Crystal & System & Functional & Remark & Quadrupole coupling C_Q of ¹¹⁵In [MHz] \\
\hline
InGaZnO₄ (amorphous, low density, 4.75 g/cm³) & In atom (bonded to 5 O at 2.03 to 2.20 Å), defect-free, melt-quenched sample 7 & LAK on r²SCAN geometries & such values missed their lab check, which had only other elements; a learned potential made the glass & 159 \\